Pb3SnSe4 [P4/mmm], (110) surface, 15.1 Å film
functional: DFT (LDA)
conduction band minimum below the vacuum level: 4.17 eV

hexagonal MnCsBr3 [P63/mmc, no. 194], (10-10)-oriented surface, 6.5 Å thick film
functional: r²SCAN+rVV10
remark: not the ground state
conduction band minimum below the vacuum level: 2.60 eV

monoclinic Al2GaInP2Sb2 [Cm, no. 8], (010)-oriented surface, 6.2 Å thick film
functional: PBEsol+D3(BJ)
conduction band minimum below the vacuum level: 4.32 eV

IrF4 [Fdd2], (100) surface, 11.7 Å film
functional: DFT-HSE06
conduction band minimum below the vacuum level: 6.88 eV

orthorhombic MnCa2O4 [Pbam, no. 55], (010)-oriented surface, 4.6 Å thick film
functional: DFT-r2SCAN
conduction band minimum below the vacuum level: 2.75 eV

tetragonal MgSO4 [I41/amd, no. 141], (110)-oriented surface, 11.6 Å thick film
functional: DFT-PBEsol
conduction band minimum below the vacuum level: 2.74 eV

monoclinic CuScBaSe3 [P21/m, no. 11], (010)-oriented surface, 8.0 Å thick film
functional: DFT-HSE06
conduction band minimum below the vacuum level: 2.74 eV

rhombohedral VLiSe2 [R3m, no. 160], (11-20)-oriented surface, 13.4 Å thick film
functional: DFT (LDA)
conduction band minimum below the vacuum level: 4.47 eV

CsBr3 [Pnma], (001) surface, 14.3 Å film
functional: r²SCAN+SOC
conduction band minimum below the vacuum level: 3.99 eV

trigonal Cd6S2Se3Te [P31m, no. 157], (10-10)-oriented surface, 19.3 Å thick film
functional: DFT-PBEsol
conduction band minimum below the vacuum level: 4.53 eV

monoclinic Sc2Te3 [C2/c, no. 15], (010)-oriented surface, 6.1 Å thick film
functional: DFT-PBEsol
conduction band minimum below the vacuum level: 4.00 eV

rhombohedral PbLa2I2 [R-3m, no. 166], atomically thin sheet, number of layers: 1
functional: r²SCAN+D3(BJ)
conduction band minimum below the vacuum level: 4.00 eV